Within r2SCAN meta-GGA, an In atom (bonded to 6 O; 3.56 Å from the defect) at an O vacancy holding one H (charge +1; as H on metal; the missing O was bonded to 1 In, 1 Ga and 2 Zn; nearest metals Ga at 1.9 Å, Zn at 2.1 Å, Zn at 2.5 Å, In at 2.6 Å and Ga at 3.5 Å) in a-InGaZnO<sub>4</sub> (cooling rate 3 K/ps) (remark: such values missed their lab check, which had only other elements; a learned potential made the glass) is found to have a ¹¹⁵In NMR quadrupolar coupling parameter C_Q of 96 MHz and a quadrupole asymmetry parameter η of 0.56.